Zn<sub>2</sub>GeP<sub>2</sub>Br<sub>2</sub> (space group C2, No. 5) by PET-OMat-S+D3(BJ) (machine-learned potential) -> volume 24 Å³/atom
MoGeSi (space group Cmcm), +2% biaxial strain in the (010) plane by DFT (LDA) (remark: doubtful) -> density of states within about 0.2 eV of the Fermi level 0.143 states/eV per atom
B4N3As (space group P-6m2) by PBE+D3(BJ) -> volume 11 Å³/atom
IrPtAl<sub>2</sub> (space group P4/mmm, No. 123), +2% biaxial strain in the (001) plane by DFT-PBE -> volume 14 Å³/atom